Compound; System; Theory; Remark; Initial-state Ga 1s core-level binding energy shift relative to the Ga average in the defect-free film [eV]; Initial-state ΔBE(Ga 1s) vs. the same atom without the defect [eV]
a-InGaZnO₄ at a low density of 5.24 g/cm³; "Ga atom (neighbours O at 1.81, 1.81, 1.85 and 1.94 Å; nearest metal Zn at 3.02 Å; 2.34 Å from the defect) at interstitial H (charge +1; as a hydroxyl; nearest metals Ga at 2.3 Å, Zn at 2.6 Å, In at 2.6 Å, Zn at 3.1 Å and Zn at 3.4 Å)"; r2SCAN; "not checked against measurements; a learned potential made the glass; without the cell's charged background, about 0.2 eV higher per unit of positive charge; with the core hole its sign may differ"; -0.05; 0.75